| compound | space group | system | theory | remark | result |
|---|---|---|---|---|---|
| Si DB (Si_3 back-bonded) near SiO2/Si0.75Ge0.25(001), with Si0.75Ge0.25 strained to Si | - | 0.8 Å into the Si0.75Ge0.25 from interface 2, total charge 0, reaction: Si• + HF → Si-F + H | HSE06 + transition-state theory with a kT/h prefactor | one path at one site in one model; the released atom ends up bonded, not free; not checked against measurements | log10(k_f/s⁻¹) with zero-point energy correction at 125 °C 1.4; log10(k_f/s⁻¹) with zero-point energy correction at 400 °C 6.3 |
| GaN(000-1) with adsorbed H | - | neutral Al atom on Ga's site, three-quarters of the surface atoms H-terminated, A = 1.05 nm² per cell | r²SCAN+rVV10 | this method missed its lab check | 6th-to-2nd-layer segregation energy, negative when segregation is favoured -0.03 eV; segregation energy from layer 6 to layer 4, negative if favorable 0.00 eV |
| 4H-SiC | P63mc | F on C's site, 4H polytype, hexagonal (h) C site, charge +3 | DFT (r2SCAN) | - | off-centre shift of fluorine relative to the lattice site 0.21 Å |
| rutile polymorph of TiO2 | - | (110) film strained 50% of the way to the lattice of IrO2, space group Cmm2, the ideal rutile cell's axes a ≤ b, single domain at 0 K and fixed strain | DFT (LDA) | the same calculation in r2SCAN+rVV10 missed its lab check; the cell is polar, so this may be a frozen ferroelectric's response; undoped rutile TiO2 comes out much too soft | lowest principal static dielectric constant 157; middle eigenvalue of ε_static 173; largest principal component of the total (electronic + ionic) static dielectric tensor 199 |
| the reaction MoO2Cl2* + SiCl3* → MoO2Cl* + SiCl4* on Si-terminated Mo3Si(110) | - | - | r²SCAN+rVV10//rev-vdW-DF2 | the same calculation in rev-vdW-DF2 missed its lab check | ΔE‡ from the separately adsorbed reactants 1.55 eV |
| single Cu adatom at an A-type step on Cu(111) with Mg in every other edge site | - | - | transition-state theory on RPBE with r²SCAN+rVV10's prefactor | the same calculation in r2SCAN+rVV10 missed its lab check on barriers; the adatom is metastable, as it's lower once it enters or rearranges the surface; the added element's arrangement is assumed | jump rate per path over the step edge to the lower terrace at 25 °C 97000 s⁻¹; jump rate per path over the step edge to the lower terrace at 100 °C 3.9e+06 s⁻¹; jump rate per path over the step edge to the lower terrace at 250 °C 2.7e+08 s⁻¹; jump rate per path over the step edge to the lower terrace at 400 °C 2.8e+09 s⁻¹ |
| Nb(110) with 4.9 Cl/nm² on the terrace | - | etch step *NbO + *Cl → NbOCl(g) (the Nb is an adatom, and takes Cl from the terrace), 1.23 nm² supercell | transition-state theory on r²SCAN+rVV10 | not checked against measurements; the products lie above the transition state; the saddle may be that of another motion | log10 of the barrier-crossing rate constant in s⁻¹ at 25 °C 5.6; log10 of the barrier-crossing rate constant in s⁻¹ at 250 °C 8.7; log10 of the barrier-crossing rate constant in s⁻¹ at 600 °C 10.4 |
| Zr-alloyed SrTiO3 perovskite with 1 Zr on the Ti sublattice per 4 formula units | - | coherently strained (110) film, biaxial ε_∥ = 0%, P1 symmetry, referred to pseudocubic axes with b ≥ a | r²SCAN+rVV10 | this method missed its lab check; for one orientation of the dopants; the cell is polar, so this may be a frozen ferroelectric's response; r2SCAN+rVV10 missed a lab check of how strain shifts anatase's soft mode; omits the quantum motion that keeps real SrTiO3 non-polar | frequency of the a-polarised soft phonon 98 cm-1; soft-mode frequency along the b axis 100 cm-1; soft-mode frequency (E ∥ c) 159 cm-1; ratio of the soft-mode dielectric strength to the ionic permittivity along a 0.13; fraction of the b-axis ionic permittivity due to the soft mode 0.11; soft-mode fraction of the ionic dielectric constant along c 0.13 |
| dried a-SiO2 slab with a free OH coverage of 1.4 nm⁻² and strained Si exposed at the surface | - | C atom (bonded to H, N and C; one of 2 alike) of intact adsorbed pyridine, at a coverage of 0.69/nm² | HSE06 ΔSCF on r²SCAN+rVV10 geometries | not checked against measurements; one small patch, and a learned potential made the glass; the surface is metastable, as it has a lower form; less sure, as electrons probably drifted into a level that the hole pulls down | core-level C 1s binding-energy shift (relative to C bonded to H, N and C in gaseous pyridine) 1.44 eV |
| Si | - | interstitial Mo atom, charge +1, spin 1/2, about C3v symmetry, nucleus: Si with 4 Si at 2.36 to 2.37 Å, 5.93 Å from the atom with the most spin, mean of 3 alike | r²SCAN on HSE06 geometries | sensitive to the k-mesh | net spin within the atom's Voronoi cell 0.009 electrons |
| gaseous TiF2(NMe2)⁻ | - | triplet, anion of: (dimethylamido)difluorotitanium | ωB97X-D3(BJ) | a ground state's spin is unsure | Ti Hirshfeld charge 0.22 e; Hirshfeld (stockholder) charge of each F atom -0.39 e; dimethylamido ligand charge (Hirshfeld) -0.44 e; integrated spin density on the Ti atom (Hirshfeld partitioning) 1.85; integrated spin density on each F atom (Hirshfeld partitioning) 0.02; sum of Hirshfeld atomic spin populations over the dimethylamido ligand 0.12 |
| the reaction Al(CH3CH(CH3)O)Cl2* → Al(CH3CH(CH3)O)Cl* + Cl* on Al-terminated γ-TiAl(110) | - | - | optB88-vdW//rev-vdW-DF2 | this method puts whole depositions too far uphill | energy of reaction with all species adsorbed separately 0.31 eV |
| reaction HCOOH* → HCO* + OH* on Ru(10-15) precovered with 0.6 cymene per nm² | - | 1.69 nm² cell, cymene: p-cymene | harmonic transition-state theory on RPBE//rev-vdW-DF2 | an adsorbed state may be short-lived; the search may have missed a lower arrangement of the layer | base-10 logarithm of the forward reaction rate constant in s⁻¹ at 200 °C 8.1; base-10 logarithm of the forward reaction rate constant in s⁻¹ at 300 °C 9.0; base-10 logarithm of the forward reaction rate constant in s⁻¹ at 400 °C 9.7 |
| In-Ga-Zn oxide (amorphous, 4:2:3 metal atomic ratio) | - | O atom (bonded to 3 In and 1 Ga; 3.89 Å from the defect) at interstitial H (charge -1; as H on metal; nearest metals In at 1.8 Å, In at 2.1 Å, Zn at 2.5 Å, Ga at 2.5 Å and Zn at 3.2 Å) | DFT (r2SCAN) | such values missed their lab check; a learned potential made the glass; usually not the lowest form at this charge; the sign means little, as η is near 1 | ¹⁷O quadrupolar coupling constant C_Q 0.93 MHz; asymmetry parameter of the nuclear quadrupole interaction 0.94 |
| bare, unpassivated (110) NiAl | - | Cl atom (in CH3Cl2Si; bonded to Si; one of 2 alike) of reacted SiMeCl3 (split into CH3Cl2Si (on Ni) and Cl (on Al and Ni)), at a coverage of 1.08/nm² | RPBE ΔSCF on r²SCAN+rVV10 geometries | its lab check passed, but had no case like this; other products may be lower | chlorine 2p3/2 electron binding energy below the Fermi level after calibration against a single experimental peak 199.17 eV |
| polar orthorhombic (Pca21) HfO2 with Y on 6.25% of the cation sites and compensating vacancies on 1.56% of the O sites | - | zero external stress, single Hf30Y2O63 SQS cell, concerted ferroelectric switching via tetragonal geometry | DFT (LDA) | the same calculation in r2SCAN+rVV10 missed its lab check; the tetragonal structure is distorted; real films switch at far lower fields | E_c,int from the path's maximum slope, forward direction 16.7 MV/cm; ideal coercive field from the steepest point of the switching energy profile, backward 12.2 MV/cm |